Computed values

Formula & Case & Theory & Remark & Result \\
\hline
amorphous HfO$_{2}$ with 6.7 OH per nm², carrying the product of O-H* + MoO$_{2}$Cl$_{2}$ → O-MoO$_{2}$Cl* + HCl & reaction MoO2Cl* + H2 → MoHOCl(OH)*, A = 1.19 nm², P = 10 Pa & transition-state theory on HSE06-D3(BJ)//r2SCAN+rVV10 & not checked against measurements; a lower path may exist; one patch of a glass that a learned potential made; the product can fall back, so it assumes a further step that takes 1 s; with estimated vibrations & log10 of the net rate per site in s⁻¹ at 150 °C, for this reaction in the absence of competing ones -15.2; log10 of the net rate per site in s⁻¹ at 250 °C, for this reaction in the absence of competing ones -14.5; log10 of the net rate per site in s⁻¹ at 350 °C, for this reaction in the absence of competing ones -14.1; log10 of the net rate per site in s⁻¹ at 450 °C, for this reaction in the absence of competing ones -13.8 \\
amorphous Al2O3 with 7.2 OH per nm² & reaction O-H* + Ru(tmm)(CO)3 → O-Ru(CO)3(tmm·H)* (Ru(tmm)(CO)3 = tricarbonyl(trimethylenemethane)ruthenium) at a full inhibitor layer of (dimethylamino)trimethylsilane (bound by SiMe3(NMe2) + H* → SiC3H9* + C2H7N; 2.7 per nm²), 1.11 nm² cell & rev-vdW-DF2//r2SCAN+rVV10 & not checked against measurements; one patch of a glass that a learned potential made; the slab has a lower form & ΔE$_{TS}$ (vs. separated reactants) 2.35 eV; surface reaction barrier starting from the adsorbed state 2.92 eV; shift of the transition-state energy by the inhibitor, inhibited less uninhibited surface, each at its best site 1.65 eV; final-state energy with products adsorbed, relative to reactants at infinite separation 1.56 eV \\